First-principles data

According to r²SCAN+rVV10, the band of the Si-O stretch of O bonded to La and Si (one mode per cell) at the reacting site after the step La-O-H* + HfCl4 → La-O-HfCl3* + HCl (earlier: LaCp3 binds at O-H and loses Cp as CpH, then H2O replaces the grafted group's Cp with OH, releasing CpH (twice)) on (101)-oriented alpha-cristobalite SiO2 with 4.9 Q3 Si-OH surface sites per nm² (1.6 nm² supercell) (remark: not checked against measurements; the product may have lower forms) has an infrared band strength per cell for out-of-plane polarisation of 39 km/mol. At the hybrid DFT (HSE06) level, Ge on Al's site next to Hf on Al's site in wurtzite AlN (space group P63mc) (charge -1, spin 1/2, about Cs symmetry, nucleus: Hf with 4 N at 2.00 to 2.23 Å and 1 Ge at 2.59 Å, part of the defect and with the most spin) (remark: hardly checked against measurements for such a metal; the orbital term is left out, and may be large; the isotropic part lacks core polarization) shows a Hf-177 isotropic HFCC of -21.8 MHz and a dipolar ¹⁷⁷Hf hyperfine coupling constant T (A∥ = a_iso + 2T) of -8.51 MHz.